First-principles data

1. trigonal Al2C2CrHf3 (space group P3m1, no. 156): vdW-DF theoretical Eg 0.00 eV
2. orthorhombic LaNi (space group Cmcm, no. 63), -1% (001) biaxial strain: HSE theoretical Eg 0.00 eV [measured: unstrained LaNi (Cmcm): band gap = 0 eV (a metal, no gap)]
3. monoclinic F4GaH2K3 (space group C2/m, no. 12): HSE theoretical Eg 7.14 eV
4. monoclinic CaLu2P4Ti (space group P2/m, no. 10): GGA-PBEsol theoretical Eg 0.00 eV
5. tetragonal Au2BiIn (space group P4/mmm, no. 123): HSEsol theoretical Eg 0.00 eV
6. trigonal MoNbS6Sn (space group P3m1, no. 156): TPSS theoretical Eg 0.00 eV
7. MgCdHg2Se4 (space group Pmm2): PBEsol+D3(BJ) (remark: doubtful: the gap is so narrow that the bands may be crossed or inverted) theoretical Eg 0.07 eV
8. hexagonal Gd2O3 (space group P-3m1, no. 164): HSE (remark: doubtful: the k-points may have missed a band edge, or a crossing of bands) theoretical Eg 5.58 eV [measured: Gd2O3 (bixbyite, Ia-3): band gap = 5.3 eV]
9. Bi2RuTiO6 (space group R-3m), at 3 GPa: HSEsol theoretical Eg 0.64 eV
10. monoclinic Se3Zr (space group P2_1/m, no. 11), applied [010]–[100] shear of +0.75%: HSE06+D3 theoretical Eg 1.11 eV [measured: unstrained Se3Zr (Se3Zr type, P21/m): optical gap = 1.25 eV]
11. Cd2Sn2STe3 (space group P4mm), on the lattice of Pb2Sn2STe3: HSE theoretical Eg 0.00 eV
12. hexagonal B3ReU (space group P6_3/mmc, no. 194), +2.4% uniaxial strain parallel to [11-20]: HSE theoretical Eg 0.00 eV